mBEEF predicts that rock-salt CdS in Fm-3m (+4.5% uniaxial strain along [001], other dimensions held) has a calculated smallest valence-to-conduction band gap at the same k-point of 1.978 eV. Experiment gives unstrained CdS (hexagonal, P63mc) a band gap of 2.42 eV.
rVV10 predicts that titanium dibromide in R3m has a calculated smallest valence-to-conduction band gap at the same k-point of 0.942 eV.